First-principles data

Compound & Symmetry & System & Functional & Result \\
\hline
orthorhombic Mg$_{2}$ZnO$_{3}$ & Pmmm & at 6 GPa & DFT (PBEsol) & wavenumber of the lowest-lying optical phonon at the Brillouin zone centre (negative if imaginary) 131.4 cm^-1; mean high-frequency relative permittivity 3.768; n$_{∞}$ (orientational average) 1.941 \\
ZnAl2SnO6 & P-3m1 & +2% biaxial strain in the (0001) plane & PBE+D3(BJ) & wavenumber of the lowest-lying optical phonon at the Brillouin zone centre (negative if imaginary) 56.56 cm^-1 \\
tetragonal CdMnS$_{2}$ & I$\bar{4}$2d & - & SevenNet-0 (machine-learned potential) & wavenumber of the lowest-lying optical phonon at the Brillouin zone centre (negative if imaginary) 64.67 cm^-1 \\
orthorhombic ordered GaP$_{0.75}$As$_{0.25}$ & Amm2 & at 6 GPa & DFT (PBE) & wavenumber of the lowest-lying optical phonon at the Brillouin zone centre (negative if imaginary) 60.72 cm^-1; mean high-frequency relative permittivity 10.68; n$_{∞}$ (orientational average) 3.268 \\
trigonal ordered Mo$_{0.375}$W$_{0.625}$N & P$\bar{3}$m1 & - & PET-OMat-S (machine-learned potential) & wavenumber of the lowest-lying optical phonon at the Brillouin zone centre (negative if imaginary) -67.92 cm^-1 \\
CaZn3S3Se & P3m1 & - & PET-OMat-S (machine-learned potential) & wavenumber of the lowest-lying optical phonon at the Brillouin zone centre (negative if imaginary) 13.45 cm^-1 \\
tetragonal RbMg$_{2}$AsSe & I$\bar{4}$m2 & -1% biaxial strain in the (001) plane & PET-OMAD-S+D3(BJ) (machine-learned potential) & wavenumber of the lowest-lying optical phonon at the Brillouin zone centre (negative if imaginary) 23.76 cm^-1 \\
WO3 & Pm-3m & - & DFT (r2SCAN) & wavenumber of the lowest-lying optical phonon at the Brillouin zone centre (negative if imaginary) -274.9 cm^-1 \\
monoclinic Pd$_{3}$Ni$_{5}$Si$_{8}$ & Cm & - & PET-OMat-S (machine-learned potential) & wavenumber of the lowest-lying optical phonon at the Brillouin zone centre (negative if imaginary) 94.79 cm^-1 \\
trigonal ordered ZnSe$_{0.5}$Te$_{0.5}$ & P3m1 & - & Stillinger-Weber (force field) & wavenumber of the lowest-lying optical phonon at the Brillouin zone centre (negative if imaginary) 32.58 cm^-1 \\
tetragonal ordered Cd$_{0.5}$Hg$_{0.5}$S & P$\bar{4}$m2 & - & BLYP & wavenumber of the lowest-lying optical phonon at the Brillouin zone centre (negative if imaginary) 36.46 cm^-1 \\
rhombohedral GaS & R$\bar{3}$m & -3% uniaxial strain along [1-100], other dimensions held & PET-MAD-S 1.6+D3(BJ) (machine-learned potential) & wavenumber of the lowest-lying optical phonon at the Brillouin zone centre (negative if imaginary) 74.69 cm^-1 \\
tetragonal GeSb$_{2}$S$_{4}$ & I$\bar{4}$m2 & - & MACE-MPA-0 (machine-learned potential) & wavenumber of the lowest-lying optical phonon at the Brillouin zone centre (negative if imaginary) -174.1 cm^-1 \\
trigonal ordered Cd$_{0.125}$Hg$_{0.125}$Zn$_{0.75}$S & P3m1 & - & DFT (PBEsol) & wavenumber of the lowest-lying optical phonon at the Brillouin zone centre (negative if imaginary) 20.24 cm^-1 \\
chalcopyrite LiInTe$_{2}$ & - & +3% biaxial strain in the (001) plane & DFT (PBEsol) & wavenumber of the lowest-lying optical phonon at the Brillouin zone centre (negative if imaginary) 38.47 cm^-1 \\
SnGe3 & P3m1 & +4.5% shear strain between [1-100] and [11-20] & DFT (PBEsol) & wavenumber of the lowest-lying optical phonon at the Brillouin zone centre (negative if imaginary) 36.47 cm^-1 \\